First-principles data

Calculations on the transition state for diffusion of N into the Mo(110) surface (1.8 N atoms/nm², between its most stable site on the surface and that up to 2.15 Å deep) with rev-vdW-DF2 yield a height of N relative to the top atomic plane of the clean surface of -0.28 Å, a shortest d(N–Mo) of 1.95 Å and a net Bader charge of N of -1.33 e.
With rev-vdW-DF2, we obtain for subsurface interstitial N under the Ni/Si-terminated NiSi(111) surface (axes b < a < c, 1.3 N atoms/nm², most stable site up to 2.15 Å deep) a height of N relative to the top atomic plane of the clean surface of -1.87 Å, a shortest d(N–Si) of 1.77 Å, a shortest d(N–Ni) of 1.98 Å and a net Bader charge of N of -2.09 e.
Calculations on interstitial N in the subsurface of Al-terminated θ-CuAl2(001) (N in its lowest-energy position at 2.15–5 Å depth, 1.4 atoms nm⁻²) with rev-vdW-DF2 yield a height of N relative to the top atomic plane of the clean surface of -3.58 Å, a shortest d(N–Al) of 1.87 Å and a net Bader charge of N of -2.39 e.
With rev-vdW-DF2, we obtain for Al/Ir-terminated IrAl(110) with N in a subsurface interstitial position (2.0 N nm⁻², minimum-energy subsurface site no deeper than 2.15 Å) a height of N relative to the top atomic plane of the clean surface of -0.99 Å, a shortest d(N–Al) of 1.87 Å, a shortest d(N–Ir) of 2.16 Å and a net Bader charge of N of -1.56 e.
Calculations on N_Rh in Rh(100) (site depth 3.7 Å) (off-site relaxation of N) with rev-vdW-DF2 yield a height of N relative to the top atomic plane of the clean surface of -3.71 Å, an off-center displacement of N of 1.91 Å, a shortest d(N–Rh) of 1.98 Å, a net Bader charge of N of -0.78 e and a largest host-lattice atomic displacement u_max of 0.11 Å.
With rev-vdW-DF2, we obtain for N in place of one Si atom in the top plane of the Si-terminated MnP-type RhSi(011) surface (off-site relaxation of N, indices for a cell with b < a < c) (remark: metastable, as the impurity lies lower away from the site) a height of N relative to the top atomic plane of the clean surface of -0.12 Å, an off-center displacement of N of 0.95 Å, a shortest d(N–Si) of 1.81 Å, a shortest d(N–Rh) of 2.02 Å, a net Bader charge of N of -1.18 e and a largest host-lattice atomic displacement u_max of 0.16 Å.
With rev-vdW-DF2, we obtain for the Si-terminated NiSi2(111) slab with N substituted at one Si site 3.0 Å below the surface (off-site relaxation of N) a height of N relative to the top atomic plane of the clean surface of -0.99 Å, an off-center displacement of N of 2.36 Å, a shortest d(N–Si) of 1.76 Å, a shortest d(N–Ni) of 1.94 Å, a net Bader charge of N of -2.05 e and a largest host-lattice atomic displacement u_max of 0.79 Å.
With rev-vdW-DF2, we obtain for the N_Ti defect 0.2 Å beneath the Si/Ti-terminated (0001) surface of Ti5Si3 (off-site relaxation of N) a height of N relative to the top atomic plane of the clean surface of -1.46 Å, an off-center displacement of N of 2.31 Å, a shortest d(N–Ti) of 2.02 Å, a net Bader charge of N of -1.60 e and a largest host-lattice atomic displacement u_max of 0.39 Å.
With rev-vdW-DF2, we obtain for an interstitial N atom beneath the RuAl(100) surface with Al termination (N in its lowest-energy position at 2.15–4.3 Å depth, 1.4 atoms nm⁻²) a height of N relative to the top atomic plane of the clean surface of -4.24 Å, a shortest d(N–Al) of 1.82 Å, a shortest d(N–Ru) of 2.12 Å and a net Bader charge of N of -1.65 e.
Calculations on N in place of one Ta atom 3.3 Å below the N-terminated ε-TaN(10-11) surface (N relaxes off the site) with rev-vdW-DF2 yield a height of N relative to the top atomic plane of the clean surface of -2.62 Å, an off-center displacement of N of 1.73 Å, a shortest d(N–Ta) of 1.84 Å, a net Bader charge of N of -1.17 e and a largest host-lattice atomic displacement u_max of 0.33 Å.
With rev-vdW-DF2, we obtain for a single N-for-Ti substitution 4.5 Å deep in the Si-terminated C49-TiSi2(021) slab (axes a < c < b, N relaxes off the site) (remark: the real surface would probably be partly covered by its own adatoms) a height of N relative to the top atomic plane of the clean surface of -2.73 Å, an off-center displacement of N of 1.80 Å, a shortest d(N–Si) of 1.80 Å, a shortest d(N–Ti) of 2.15 Å, a net Bader charge of N of -2.19 e and a largest host-lattice atomic displacement u_max of 0.30 Å.
Calculations on N in place of one Si atom 5.0 Å below the Si/Ti-terminated TiSi(210) surface (axes b < c < a) with rev-vdW-DF2 yield a height of N relative to the top atomic plane of the clean surface of -5.17 Å, an off-center displacement of N of 0.70 Å, a shortest d(N–Ti) of 1.93 Å, a net Bader charge of N of -1.55 e and a largest host-lattice atomic displacement u_max of 0.42 Å.